{"compound": "rhombohedral RhMgSrBa", "space_group": "R3m", "method": "r²SCAN+rVV10", "average QTAIM atomic volume of Ba [Å³]": 44.2, "average QTAIM atomic volume of Sr [Å³]": 37.4, "average QTAIM atomic volume of Mg [Å³]": 13.3, "average QTAIM atomic volume of Rh [Å³]": 50.3}
{"compound": "AgNiPuO6", "space_group": "P-31c", "method": "r²SCAN+U", "average QTAIM atomic volume of Ag [Å³]": 13.7, "average QTAIM atomic volume of Ni [Å³]": 8.2, "average QTAIM atomic volume of Pu [Å³]": 12.9, "average QTAIM atomic volume of O [Å³]": 12.3}
{"compound": "orthorhombic AuRbSe", "space_group": "Pmma", "method": "r²SCAN+rVV10", "average QTAIM atomic volume of Rb [Å³]": 27.6, "average QTAIM atomic volume of Au [Å³]": 29.3, "average QTAIM atomic volume of Se [Å³]": 36.4}
{"compound": "tetragonal CuRb5O2Te", "space_group": "P4/mmm", "method": "r²SCAN+rVV10", "average QTAIM atomic volume of Rb [Å³]": 29.3, "average QTAIM atomic volume of Cu [Å³]": 28.7, "average QTAIM atomic volume of O [Å³]": 17.8, "average QTAIM atomic volume of Te [Å³]": 61.7}
{"compound": "triclinic C14H9F3N3", "space_group": "P-1", "method": "r²SCAN+rVV10", "average QTAIM atomic volume of C [Å³]": 9.9, "average QTAIM atomic volume of H [Å³]": 6.4, "average QTAIM atomic volume of N [Å³]": 13.4, "average QTAIM atomic volume of F [Å³]": 15.2}
{"compound": "cubic Be13Mg", "space_group": "Fm-3c", "method": "DFT-r2SCAN", "average QTAIM atomic volume of Mg [Å³]": 6.0, "average QTAIM atomic volume of Be [Å³]": 9.4}
{"compound": "monoclinic NpTl2RbCl8", "space_group": "P2/m", "method": "r²SCAN+rVV10", "average QTAIM atomic volume of Rb [Å³]": 28.3, "average QTAIM atomic volume of Tl [Å³]": 28.7, "average QTAIM atomic volume of Np [Å³]": 18.2, "average QTAIM atomic volume of Cl [Å³]": 32.1}
{"compound": "rhombohedral RhBi2AgO6", "space_group": "R3", "method": "DFT-r2SCAN", "average QTAIM atomic volume of Ag [Å³]": 18.2, "average QTAIM atomic volume of Bi [Å³]": 16.5, "average QTAIM atomic volume of Rh [Å³]": 11.4, "average QTAIM atomic volume of O [Å³]": 13.0}